PBEsol ΔSCF on r2SCAN+rVV10 geometries run on O-terminated TiN(111) (1 ML of O on the sites of the next N layer, with H on one third of the O atoms), surface Ti atom (bonded to 3 O, and to 2 O of the adsorbate; 0.8 Å above the adsorbate-free surface's top heavy atom) beside reacted O3 (split into O (on Ti) and O2 (on Ti)), adsorbed at a surface density of 1.08 × 10¹⁴ per cm² (remark: its lab check passed, but had no case like this; an idealized termination; other products may be lower) finished: Ti 2p3/2 binding energy shift relative to the substrate peak = 1.12 eV
RPBE ΔSCF on r2SCAN+rVV10 geometries run on bare C54-phase TiSi2(001), surface Ti atom (bonded to 7 Si, and to Cl and Al of the adsorbate; level with the adsorbate-free surface's top heavy atom) beside intact adsorbed AlCl3, adsorbed at a surface density of 0.64 × 10¹⁴ per cm² (remark: its lab check passed, but had no case like this; the thin slab distorts; the surface is metastable, as it has a lower form; at best metastable, as a reacted form is lower; a bond of the surface opens) finished: Ti 2p3/2 binding energy shift relative to the substrate peak = 0.58 eV